r2SCAN gives the Nb(i)^0 defect in Nb4Ba5LiO15 in R-3m, No. 166 (supercell size: 25 atoms) a largest displacement of a host atom of 1.962 Å.
r2SCAN gives the V(Ag)^0 defect (site 3 of 4) in In3CuAg4 in P3m1, No. 156 (supercell size: 32 atoms) (remark: doubtful: the cells may differ in a second way, such as a distortion that only some of them made, so their differences needn't come from the stated change) a largest displacement of a host atom of 0.376 Å.
r2SCAN predicts that the Mg(i)^0 defect in AuMg2 in Pnma, No. 62 (supercell size: 24 atoms) has a largest displacement of a host atom of 1.647 Å.
r2SCAN predicts that the H(i)^0 defect in Ir3La7 in P6_3mc, No. 186 (supercell size: 40 atoms) has a largest displacement of a host atom of 0.041 Å.
r2SCAN predicts that the Nb(i)^0 defect in InNbHfC in P-3m1, No. 164 (supercell size: 32 atoms) has a largest displacement of a host atom of 1.841 Å.
r2SCAN gives the Cd(i)^0 defect in Cd3Mg3STe5 in P3m1, No. 156 (supercell size: 48 atoms) a largest displacement of a host atom of 0.861 Å.
r2SCAN gives the F(i)^0 defect in Cs2IrF6 (caesium hexafluoroiridate(IV)) in Fm-3m, No. 225 (supercell size: 36 atoms) a largest displacement of a host atom of 1.759 Å.
HSE06 gives a neutral N interstitial in HgZnC4N4Se4 in P1 (28-atom cell) a largest displacement of a host atom of 0.719 Å.